Calculated properties

Task: estimate the LAK on r2SCAN geometries result for an O atom (bonded to 2 In and 1 Ga; 3.37 Å from the defect) at interstitial H (charge +1; as a hydroxyl; nearest metals Ga at 2.5 Å, In at 2.8 Å, In at 2.9 Å, In at 3.0 Å and In at 3.0 Å) in reduced-density amorphous InGaZnO4 (ρ = 4.75 g cm⁻³) (remark: such values missed their lab check; a learned potential made the glass; includes a lasting rearrangement of the glass).
Answer: quadrupole coupling C_Q of ¹⁷O -3.87 MHz